According to r²SCAN, Hf2ZrSnSe8 (space group I-42m, tetragonal) has a ΔEf of -1.05 eV/atom.